First-principles data

According to r2SCAN molecular dynamics, the recoil ejection of AlBr from the surface of initially bare Al(110), then modified (added Br: 4.4 per nm²) (kick along the outward normal to the group AlBr as a whole with ligands that it shared with its neighbours, which has 7 Al-Al and 1 Br-Al bonds to the surface and whose Al lies 2.40 Å below the highest atom, 0.90 nm² cell at 0 K, one trajectory after a recoil of 2.917 eV) has a force pulling the AlBr back (at 280.56 fs) of 0.29 eV/Å.